DFT results

| compound | symmetry | functional | enthalpy of formation [eV/atom] |
|---|---|---|---|
| Ba2MoN2 | I-4, tetragonal | r2SCAN | -0.49 |
| Cs2CuGaCl6 | Fm-3m | HSEsol | -1.50 |
| La2TiAu4O2 | Pnma | r2SCAN | -1.75 |
| Fe9Sn | Cmmm | r2SCAN | 0.03 |
| NiGaTe2 | R-3m, rhombohedral | r²SCAN+rVV10 | -0.30 |
| BaZrSe3 | Pnma, orthorhombic | r²SCANh | -2.00 |
| PtWSe3 | P3, trigonal | r²SCAN+rVV10 | -0.42 |
| Ba2Mn3ZnGe4 | P4/nmm, tetragonal | r2SCAN | -0.48 |
| Pd2S | P4_12_12, tetragonal | r²SCAN+rVV10 | -0.22 |
| Fe2Ti2O7 | C2/c | r²SCAN+U | -2.51 |
| CsTl2Fe3O6 | P321 | r²SCAN+rVV10 | -1.51 |
| In4B | P2/m | r2SCAN | 0.06 |